First-principles data

Within ωB97X-D3(BJ), the gas-phase protolysis transition state [IrF$_{6}$···HN(CH$_{3}$)$_{2}$]‡ leading to Ir(N(CH$_{3}$)$_{2}$)F$_{5}$ + HF (quartet path) is found to have a length of the breaking Ir–F bond of 2.68 angstrom, a Mayer bond order (MBO) of the Ir–F bond being broken of 0.17, a length of the breaking H–N bond of 1.58 angstrom, a Mayer bond order (MBO) of the H–N bond being broken of 0.12, a forming Ir–N bond length of 2.73 angstrom and a Mayer bond order of the forming Ir-N bond of 0.18.